Relaxed structures from a DFT study of a free-standing (001) film of 6 cation layers cut from tetragonal (P42/nmc) HfO2; indexed on a 3.6 × 3.6 × 5.2 Å cell, with 1 HCl taken up on each face per 25 Å² cell

They can include metastable forms, forms that only their symmetry keeps from distorting, and reference structures, such as a clean host or a free molecule. Many lattices were held, and may come from another functional. Learned potentials proposed many of the starting structures, and made any amorphous part.

A film (2 Cl, 2 H, 12 Hf and 24 O atoms), relaxed in r2SCAN+rVV10:
40
Lattice="5.0421 0 0 0 5.0421 0 0 0 32" pbc="T T F"
Cl 1.553 3.33 6.984
H 2.277 0.672 7.365
O 2.362 0.881 8.303
O 4.328 3.228 8.992
Hf 1.078 2.376 9.175
Hf 3.436 4.807 9.669
O 0.036 0.838 9.908
O 1.775 3.756 10.529
O 2.321 1.323 10.852
O 4.073 4.259 11.609
Hf 0.806 0.221 11.825
Hf 2.966 2.713 12.258
O 4.697 1.708 12.541
O 1.408 3.82 13.23
O 1.936 1.218 13.48
O 3.683 3.33 14.198
Hf 0.377 2.319 14.462
Hf 2.554 4.833 14.901
O 4.281 0.821 15.176
O 0.992 3.742 15.885
O 1.524 1.3 16.115
O 3.277 4.222 16.824
Hf 5.004 0.209 17.099
Hf 2.14 2.723 17.538
O 3.876 1.713 17.802
O 0.581 3.824 18.52
O 1.109 1.223 18.77
O 2.861 3.334 19.459
Hf 4.593 2.329 19.742
Hf 1.711 4.821 20.174
O 3.486 0.783 20.39
O 0.195 3.72 21.148
O 0.742 1.287 21.471
O 2.481 4.204 22.092
Hf 4.123 0.235 22.331
Hf 1.439 2.666 22.824
O 3.231 1.815 23.007
O 0.158 4.164 23.697
H 0.253 4.389 24.63
Cl 0.963 1.712 25.016
